Pt3TeSe3S2 (Cm) was studied in rev-vdW-DF2, where its formation energy equals -0.4 eV/atom. Within DFT (r2SCAN), the tetragonal TiRu2Ni3Al4(110) surface (P4mm) (6.3 Å thin film) is found to have a density of states within about 0.2 eV of the Fermi level of 0.493 states/eV per atom. Within DFT (r2SCAN), substitutional molybdenum on the titanium site (Mo_{Ti}) in cubic Laves phase TiCr2 (1 out of 8) is found to have a lattice constant a of 6.814 Å, a mean distance from the doped site to its 16 nearest neighbours of 2.856 Å and a change in volume per atom of -0.391 %. A neutral gold-site vacancy (V_{Au}) (next to 10 Au and 2 Ca) in cubic CaAu7 (Fm-3m) (supercell size: 32 atoms) was studied in PBEsol+SOC, where its density of states within about 0.4 eV of the Fermi level equals 0.355 states/eV per atom. Within DFT (r2SCAN), the (100) surface of CaNiCN (P4/nmm) (5.1 Å film) (remark: doubtful) is found to have a density of states within about 0.2 eV of the Fermi level of 0.462 states/eV per atom. Within PET-OMAD-S (machine-learned potential), the rhombohedral LiSnBr3(11-20) surface (R3c) (3.6 Å thin film) is found to have a surface energy of 0.1 J/m2. In experiments on TaPt (phase not stated), the band gap is 0 eV (a metal, no gap). TaPt (Pmma) was studied in hybrid DFT (HSE06), where its calculated band gap equals 0.0 eV. The (11-20) surface of Hg3ZnSe2Te2 (R3m) (6.6 Å film) was studied in GAM, where its ionization energy equals 5.1 eV.